When the (110) facet of Rh$_2$ZnGe in P4/mmm (6.4 Å thick film) is calculated with hybrid DFT (HSE06), the computed band gap is 0.0 eV. When Pt$_3$SSe$_3$Te$_2$ in P1 is calculated with DFT (PBEsol), the near-Fermi-level density of states (DOS, window half-width ≈ 0.4 eV) is 0.327 states/eV per atom. When Pd$_3$In in Pm-3m is calculated with DFT (PBEsol), the near-Fermi-level density of states (DOS, window half-width ≈ 0.4 eV) is 0.764 states/eV per atom. When LaY4Al2 in R-3m is calculated with HSE12s, the computed band gap is 0.0 eV. When the (010) facet of ZrTiSiGe in Pm (5.5 Å thick film) is calculated with DFT (r2SCAN), the work function is 3.9 eV. When CdCrF$_6$ in R-3 is calculated with DFT (LDA), the largest local magnetic moment (spin contribution) is 1.998 μ_B. We ran SCAN+rVV10 on lanthanum on the zirconium site (LaZr) (next to 6 S) in Hf$_3$Zr$_2$S$_6$Se$_4$ in P3m1 (1 in every 6 substituted) (remark: doubtful: it includes the strain energy of another functional's geometry) and found that its substitution energy is 0.9 eV. We ran DFT (PBEsol) on the (11-20) facet of InSbTe$_2$ in R3m (8.6 Å thick film) and found that its surface energy is 0.3 J/m2. When the (11-20) facet of BaAlSnH in P3m1 (9.1 Å thick film) is calculated with r2SCAN+rVV10 (remark: doubtful: it includes the strain energy of another functional's geometry), the surface energy is 0.9 J/m2. We ran r2SCAN+D3(BJ)-ATM on germanium on the bismuth site (GeBi) in K$_2$Ca$_2$SbBi in P4mm (1 in every 4 substituted) and found that its net spin magnetisation per cell is 1 μ_B and its largest local magnetic moment (spin contribution) is 0.391 μ_B. We ran HSEsol+SOC on Cu$_2$GeSSe$_2$ in Cmc2$_1$ and found that its computed band gap is 1.0 eV. When a 2D form of Hf$_3$VS$_2$Se$_6$ in Cm (thickness of 2 layers) is calculated with r2SCAN+D3(BJ), the work function is 5.9 eV.